First-principles data

We ran B3LYP-D4/C-PCM on the third transition state for Si–O bond cleavage in Si(OH)2F-OSi(OH)3 (SiO2 cluster model) by H3PO4 in water (3 further explicit waters, etchant at 1 mol/L, associative path; at this point: Si-O breaks) and found that its internuclear distance of the scissile Si–O bond to the leaving group is 2.288 angstrom and its abs(ν_imag) is 104 cm⁻¹.
When the intermediate formed during Si–O scission of Si(OH)2F-OSi(OH)3 (SiO2 model cluster) by H2PO4⁻ in water (3 further explicit waters, etchant at 1 mol/L, associative path; at this point: adduct) is calculated with B3LYP-D4/C-PCM, the internuclear distance of the scissile Si–O bond to the leaving group is 1.655 angstrom.
When the second transition state in the aqueous cleavage of the Si-O bond of Si(OSiH3)(OH)2-OSiH3 (a cluster model of SiO2) by H3PO4 (3 further explicit waters, etchant at 1 mol/L, associative path; at this point: H transfer) is calculated with B3LYP-D4/C-PCM, the internuclear distance of the scissile Si–O bond to the leaving group is 1.830 angstrom and the abs(ν_imag) is 463 cm⁻¹.
When the first intermediate in the aqueous cleavage of the Si-O bond of Si(OH)2F-OSi(OH)3 (a cluster model of SiO2) by NH2OH (by its O) (3 further explicit waters, etchant at 1 mol/L, associative path; at this point: adduct) is calculated with B3LYP-D4/C-PCM, the internuclear distance of the scissile Si–O bond to the leaving group is 1.656 angstrom.
We ran B3LYP-D4/C-PCM on the third transition state in the aqueous cleavage of the Si-O bond of Si(C2H5)(OH)2-OSiH3 (a cluster model of a low-k film or a silane's monolayer) by HF with H3O⁺ (3 further explicit waters, etchant at 1 mol/L, its parts already together, associative path; at this point: Si-O breaks and H transfer) and found that its internuclear distance of the scissile Si–O bond to the leaving group is 2.266 angstrom and its abs(ν_imag) is 114 cm⁻¹.
When the first transition state in the aqueous cleavage of the Si-O bond of SiF3-OSO2OH (a cluster model of SiO2 in sulfuric acid) by H3PO4 (3 further explicit waters, etchant at 1 mol/L, associative path; at this point: Si-O forms) is calculated with B3LYP-D4/C-PCM, the internuclear distance of the scissile Si–O bond to the leaving group is 1.635 angstrom, the abs(ν_imag) is 156 cm⁻¹, the r(Si–O, forming) is 2.285 angstrom and the entering group–reaction centre–leaving group angle is 82 deg.
We ran B3LYP-D4/C-PCM on the first transition state (TS1) for aqueous Si-O scission in the SiO2 model cluster SiF3-OSiH3 by H3PO4 in the presence of H3O⁺ (3 further explicit waters, etchant at 1 mol/L, its parts already together, associative path; at this point: Si-O forms) and found that its internuclear distance of the scissile Si–O bond to the leaving group is 1.603 angstrom, its abs(ν_imag) is 157 cm⁻¹, its r(Si–O, forming) is 2.257 angstrom and its entering group–reaction centre–leaving group angle is 84 deg.
We ran B3LYP-D4/C-PCM on the second transition state in the aqueous cleavage of the Si-O bond of Si(OH)2(O⁻)-OSiH3 (a cluster model of SiO2 in an alkali) by HF (3 further explicit waters, etchant at 1 mol/L, associative path; at this point: Si-O breaks) and found that its internuclear distance of the scissile Si–O bond to the leaving group is 2.348 angstrom and its abs(ν_imag) is 124 cm⁻¹.